- NaLuS$_2$ [R$\bar{3}$m, #166]: vdW-DF-cx enthalpy of formation -1.91 eV/atom
- rock-salt TmTe, 4f electrons not frozen in the core: revPBE (remark: the same as its TO mode, since it is a metal in this method) zone-centre longitudinal optic mode frequency 111 cm^-1 [experiment: zone-centre LO phonon = 146 cm⁻¹ (IR reflectivity)]
- chalcopyrite MgSiP2 [I-42d]: vdW-DF2 enthalpy of formation -0.54 eV/atom
- double perovskite Ba$_2$MgWO$_6$: r2SCAN0 theoretical band-gap energy 5.49 eV
- 6H-perovskite Ba$_3$ZnSb$_2$O$_9$: RPBE (remark: of the electrons alone, at long wavelengths) refr. index 2.08, birefringence 0.0484
- AlB2-type LuB$_2$: PET-MAD (a learned potential that was trained on r2SCAN), at its own relaxed structure and not DFT's enthalpy of formation -0.79 eV/atom
- ZnMn2O4 [I41/amd]: r2SCANh (remark: in its own antiferromagnetic order) magnetization M 0.00 μB/atom
- Tl3CuNb2Se12 [P21/c]: HSE06+D3 (remark: D3 may have made this false) cell parameter a 9.576 Å, unit cell dimension b 13.178 Å, lattice constant c 16.858 Å, interaxial angle β 118.20 deg
- orthorhombic LaGaO$_3$: r2SCAN+rVV10 isotropic shear modulus 89.2 GPa, isotropic modulus of elasticity E 231 GPa, ν$_{iso}$ 0.293, stiffness matrix element C11 306 GPa, stiffness matrix element C12 108 GPa, stiffness matrix element C13 118 GPa
- HfAu [P4/nmm, #129]: PBE0 cell parameter a 3.486 Å, lattice constant c 6.388 Å [experiment: a = 3.46 Å (TiCu type (B11))]
- TmPt3 [Pm-3m]: HSE06+D3 (remark: 4f moments left out) magnetization M 0.06 μB/atom
- Cs$_2$In$_2$(Te$_4$O$_{10}$)(TeO$_3$)$_2$ [P$\bar{1}$, #2]: r2SCAN0 theoretical direct band gap 5.57 eV